1. Ag (Fm-3m), platinum replacing silver at the pure edge (1/2)⟨110⟩ dislocation, 1/2⟨110⟩(111) slip system, dislocation line along ⟨112⟩, one defect every 9.9 Å along the dislocation: PBEsol (remark: the same calculation in r2SCAN missed its lab check) dislocation binding energy Eb (Eb > 0 means attraction) 0.04 eV
2. bixbyite In2O3 (Ia-3), substitutional Rh on the In site, charge +2, spin 1, on the In site with 6 O at a mean 2.18 Å, about Ci symmetry, nucleus: Rh with 6 O at 1.87 to 2.03 Å, part of the defect and with the most spin: HSE06 (remark: transition-metal guests' couplings missed their lab check; the orbital term is left out, and may be large) ¹⁰³Rh isotropic hyperfine parameter a 34.8 MHz, anisotropic ¹⁰³Rh hyperfine constant b (A∥ = a + 2b) -10.4 MHz
3. surface reaction SiH3CH3(a) → SiH2CH3(a) + H(a) on the Si termination of Mo3Si(110) in the presence of 8.9 preadsorbed Si atoms per nm², supercell area of 1.35 nm²: harmonic transition-state theory on RPBE//rev-vdW-DF2 (remark: the barrier may be too low, as DFT didn't follow the whole path) lg(k_rev/s⁻¹) at 300 °C, site-normalised, unit coverages -0.1, log10 of the reaction probability per incident gas molecule at 300 °C -9.7
4. am-InGaZnO4, O atom (bonded to 3 In and 1 Zn; 2.33 Å from the defect) at an O vacancy holding one H (charge -1; as H on metal; the missing O was bonded to 3 In; nearest metals In at 1.7 Å, In at 1.8 Å, In at 2.2 Å, Zn at 3.1 Å and In at 3.2 Å): r2SCAN (remark: not checked against measurements; a learned potential made the glass; it may ionize in a larger cell; metals trap two of the electrons, and in HSE06 such forms are almost never as stable as charge +1; without the cell's charged background, about 0.2 eV higher per unit of positive charge; with the core hole its sign may differ) initial-state contribution to the O 1s binding energy shift from the average over O atoms in the defect-free film -0.04 eV, initial-state ΔBE(O 1s) vs. the same atom without the defect -0.15 eV
5. 4H-SiC, Cl–Sc defect pair (Cl_C–Sc_Si), 4H polytype, charge +1, spin 1/2, on the quasi-cubic site of C and the quasi-cubic site of Si, about Cs symmetry, nucleus: Si with 3 C at 1.83 to 1.84 Å, 1 Cl at 2.53 Å and 2 Si at 2.60 to 2.61 Å, with the most spin: PBEsol on HSE06 geometries (remark: the isotropic part lacks core polarization) Fermi-contact hyperfine coupling a for silicon-29 -96.7 MHz, anisotropic ²⁹Si hyperfine constant b (A∥ = a + 2b) -43.7 MHz
6. amorphous HfO2 film on amorphous InGa3Zn2O8, Hf atom (bonded to 1 F at 1.95 Å and 5 O at 1.98 to 2.40 Å; bonded to the added F; 0.6 Å into the amorphous HfO2 from the interface) at an O vacancy with added 2 F (charge 0; 1.4 Å into the amorphous InGa3Zn2O8 from the interface) in a stack: HSE06 (remark: one small model of the interface; includes a wider rearrangement of the stack) ground-state Hf partial charge from intrinsic atomic orbitals 1.65 e
7. Ru 6-atom cluster supported on TiN(111) with a complete NH layer occupying the next layer of N sites, lowest-lying isomer found, unreacted with the support: PBEsol (remark: the same calculation in r2SCAN+rVV10 missed its lab check; the intact adatom is only metastable; rests on an intact structure that is metastable against reacting with the surface; an idealized termination) cluster binding energy per atom vs. separated adatoms on the surface (positive = bound) 0.57 eV, dissociation energy for loss of one atom as an isolated adatom 1.61 eV
8. gaseous Pb(OH)3, name: trihydroxolead: G0W0@ωB97X-D3(BJ)//ωB97X-D3(BJ) (remark: not checked against measurements) binding energy of occupied level 1 counted down from the HOMO, degenerate levels counted once 9.6 eV, binding energy of occupied level 2 counted down from the HOMO, degenerate levels counted once 11.1 eV, binding energy of occupied level 3 counted down from the HOMO, degenerate levels counted once 11.5 eV, binding energy of occupied level 4 counted down from the HOMO, degenerate levels counted once 11.8 eV, binding energy of occupied level 5 counted down from the HOMO, degenerate levels counted once 12.2 eV, binding energy of occupied level 6 counted down from the HOMO, degenerate levels counted once 12.4 eV
9. Rh(cyclo[CCHCHCHCH])(cod) adsorbed on Rh(100), cod: 1,5-cyclooctadiene: RPBE//rev-vdW-DF2 (remark: the same calculation in rev-vdW-DF2 missed its lab check; an adsorbate's ring lies on the surface, and has nearly left its metal) E_f [reference phases: Rh(s), CH4(g), H2(g)] 14.87 eV
10. amorphous In-Ga oxide (In:Ga = 3:1), O atom (bonded to 3 In at 2.09 to 2.12 Å), defect-free, quenched sample 7: HSE06 on r2SCAN geometries (remark: such values missed their lab check; a learned potential made the glass) ¹⁷O quadrupole coupling C_Q (eQV_zz/h) 3.33 MHz
11. baddeleyite (ZrO2), substitutional C on the O site, on O bonded to 3 Zr at 2.09 Å on average, magnetization 1 μB per cell at charge +3 and 2 μB per cell at charge +2: HSE06 (remark: it has rearranged away from the named sites; one charge is never the lowest (negative U); the spin is unsure; one vibration describes it poorly; from an extrapolated curve; such values missed their lab check) mean number of phonons emitted (Huang–Rhys factor) on relaxing in charge state +2 from the charge +3 geometry 100
12. H/Si(100)-(2×1) with one H at each end of every dimer, reaction Si-H* + SiH2Me2 → Si-SiHMe2* + H2 (ligand exchange on a hydrogen-ended surface), cell area 1.18 nm²: transition-state theory on RPBE//r2SCAN+rVV10 (remark: not checked against measurements) decadic logarithm of the rate of passage over the barrier (s⁻¹ per empty site) starting from gas at 1 Torr and 100 °C -33.7, decadic logarithm of the rate of passage over the barrier (s⁻¹ per empty site) starting from gas at 1 Torr and 200 °C -26.0, decadic logarithm of the rate of passage over the barrier (s⁻¹ per empty site) starting from gas at 1 Torr and 300 °C -21.0, decadic logarithm of the rate of passage over the barrier (s⁻¹ per empty site) starting from gas at 1 Torr and 400 °C -17.4
13. am-Ga2O3, O atom (bonded to 3 Ga; 2.78 Å from the defect) at interstitial H (charge -1; as H on metal; nearest metals Ga at 1.6 Å, Ga at 1.8 Å, Ga at 2.8 Å, Ga at 2.9 Å and Ga at 3.0 Å): HSE06 on r2SCAN geometries (remark: such values missed their lab check; a learned potential made the glass; usually not the lowest form at this charge) ¹⁷O quadrupole coupling C_Q (eQV_zz/h) 5.96 MHz
14. m-HfO2, substitutional Co on the Hf site, q = -2, spin state 2S = 3: HSE06 Co–O distance (4th nearest O atom) 2.20 Å, spring constant along the line from cobalt to the 4th closest oxygen atom 0.1 eV/Å², Co–O distance (5th nearest O atom) 2.25 Å, spring constant along the line from cobalt to the 5th closest oxygen atom -0.1 eV/Å², Co–O distance (6th nearest O atom) 2.27 Å, spring constant along the line from cobalt to the 6th closest oxygen atom -0.7 eV/Å²
15. amorphous In-Ga oxide (In:Ga = 2:1), O atom (bonded to 3 In and 1 Ga; 2.87 Å from the defect) at an O vacancy holding one H (charge -1; as H on metal; the missing O was bonded to 3 In and 1 Ga; nearest metals In at 1.9 Å, Ga at 2.1 Å, In at 2.1 Å, In at 2.6 Å and In at 3.3 Å): r2SCAN (remark: such values missed their lab check; a learned potential made the glass; the structure isn't a minimum in HSE06; it may ionize in a larger cell; metals trap two of the electrons, and in HSE06 such forms are almost never as stable as charge +1) ¹⁷O quadrupole coupling C_Q (eQV_zz/h) -3.23 MHz, electric field gradient asymmetry parameter 0.83
16. Zr(NMe2)4 adsorbed on bare hexagonal La2O3(0001), associative (non-dissociative) adsorption at 0.83 nm⁻²: r2SCAN+rVV10 surface preparation energy (distortion to the adsorption geometry) 0.34 eV, molecular deformation energy on adsorption 1.05 eV, adsorbate-surface interaction energy E_int at the adsorbed geometry -4.07 eV, E_ads,nl (nonlocal dispersion part of the adsorption energy) -1.01 eV
17. wurtzite ZnO (P63mc), Li on Zn's site next to Li on Zn's site, charge -1, spin 1/2, about C1 symmetry, nucleus: O with 4 Zn at 1.95 to 1.99 Å, 3.06 Å from the atom with the most spin: r2SCAN on HSE06 geometries (remark: in a test radical the isotropic part was over 25% off the all-electron value) ¹⁷O hyperfine coupling (Axx + Ayy + Azz)/3 -3.98 MHz, axial component of the ¹⁷O hyperfine tensor, (A∥ − A_iso)/2 -6.56 MHz
18. low quartz (SiO2), Zr–O defect pair (Zr_Si–O_i), spin magnetic moments of 1 and 0 μB in charge states -1 and -2, respectively, metastable in charge state -1: r2SCAN (remark: such barriers missed their lab check, and real ones can be far lower) classical barrier for electron capture at charge state -1 (configuration-coordinate diagram) 0.23 eV, Marcus electron-capture barrier, q = -1 0.38 eV
19. MeCp-precovered Ru(0001) (1.9 ligands/nm²) with adsorbed CH3CHI, supercell area of 1.59 nm²: optB88-vdW//rev-vdW-DF2 (remark: the same calculation in rev-vdW-DF2 missed its lab check on clean surfaces; an adsorbed state may be short-lived; the clean surface's cell may differ in width) change in E_ads with respect to the pristine surface (positive = less strongly bound) -0.01 eV
20. subsurface O interstitial at the Si-terminated ZrSi2(021) surface, axes c < a < b, the most weakly bound atom of an adsorbed layer of 4.9 O atoms/nm² (3 per cell), with the others left on the surface, most stable site up to 2.58 Å deep: RPBE on rescaled rev-vdW-DF2 geometries (remark: the same calculation in rev-vdW-DF2 missed its lab check on pure metals) energy relative to the O adatom 1.23 eV
21. α-GaN, Mn–Be defect pair (Mn_Ga–Be_i), charge +1, spin 5/2, about Cs symmetry, nucleus: Ga with 4 N at 1.90 to 1.96 Å, 3.0 Å from the atom with the most spin, mean of 2 alike: HSE06 (remark: the isotropic part lacks core polarization) ⁶⁹Ga isotropic hyperfine coupling 7.67 MHz, dipolar hyperfine coupling T(⁶⁹Ga) (A∥ = A_iso + 2T) 0.76 MHz
22. Pd at the coincidence interface of Ru(0001) with N-terminated TiN(111), one solute atom per 1.01 nm², matched at 16:13 surface cells, rotated by 13.9°, TiN strained by 0.3% and 0.3%: RPBE (remark: the same calculation in r2SCAN missed its lab check; an idealized interface, with no sites tried inside the TiN) solute-induced change in the work of separation per solute atom in the Rice-Wang model, solute on the Ru side after fracture (negative = embrittling) -0.49 eV
23. H3PO4-mediated Si–N bond hydrolysis in Si(OH)3–N(CH3)2 (SiCN cluster model) in water, extra explicit waters: 3, etchant: 1 M, mechanism: associative: ωB97M-V/SMD//B3LYP-D4 (remark: this method missed its lab check; ωB97M-V's Si-N barriers are far below those from measured etch rates) activation free energy at 25 °C (largest rise from the reactants or any earlier minimum) 17.4 kJ/mol, decadic logarithm of the Eyring–Polanyi rate per bond in s⁻¹ at 25 °C with etchant at 1 mol dm⁻³ 9.7
24. alpha-MoO3, interstitial Cu atom: HSE06 (remark: a lower state may be missing; a less sure level; less sure for a partly filled d or f shell; a charge may not be stable; the host's gap is unsure; this method missed its lab check) (+2/+3) triple donor level above the valence band 0.22 eV, (+2/+3) triple donor level below the conduction band 3.30 eV